Calculated properties

LaRuBN in P4/nmm
functional: PBEsol+DMFT
largest long-lived d-shell local moment in the paramagnetic state: 0.143 Bohr magnetons
maximum short-time (τ = 0) d-shell moment: 1.530 Bohr magnetons
mass enhancement m*/m: 1.151

monoclinic Ti-Zn compound TiZn5 in P2/m
functional: PBEsol+DMFT
largest long-lived d-shell local moment in the paramagnetic state: 0.408 Bohr magnetons
maximum short-time (τ = 0) d-shell moment: 1.818 Bohr magnetons
mass enhancement m*/m: 1.276

tetragonal Mg-Fe-Pt compound MgFePt2 in P4/mmm
functional: PBEsol+DMFT
largest long-lived d-shell local moment in the paramagnetic state: 2.798 Bohr magnetons
maximum short-time (τ = 0) d-shell moment: 2.951 Bohr magnetons

tetragonal Ru-Pt-Al compound Ru4PtAl5 in P4/mmm
functional: PBEsol+DMFT
largest long-lived d-shell local moment in the paramagnetic state: 0.131 Bohr magnetons
maximum short-time (τ = 0) d-shell moment: 1.397 Bohr magnetons
mass enhancement m*/m: 1.167

HfSc3Ni2 in Fmm2
functional: PBEsol+DMFT
largest long-lived d-shell local moment in the paramagnetic state: 0.067 Bohr magnetons
maximum short-time (τ = 0) d-shell moment: 1.032 Bohr magnetons
mass enhancement m*/m: 1.050

Ti3Nb3Ir2 in R32
functional: PBEsol+DMFT
largest long-lived d-shell local moment in the paramagnetic state: 0.110 Bohr magnetons
maximum short-time (τ = 0) d-shell moment: 1.736 Bohr magnetons
mass enhancement m*/m: 1.111

ScIrCoGa in F-43m
functional: PBEsol+DMFT
largest long-lived d-shell local moment in the paramagnetic state: 0.183 Bohr magnetons
maximum short-time (τ = 0) d-shell moment: 1.432 Bohr magnetons
mass enhancement m*/m: 1.384

trigonal NbMoSe2Te2 in P3m1
functional: PBEsol+DMFT
largest long-lived d-shell local moment in the paramagnetic state: 0.280 Bohr magnetons
maximum short-time (τ = 0) d-shell moment: 1.788 Bohr magnetons
mass enhancement m*/m: 1.176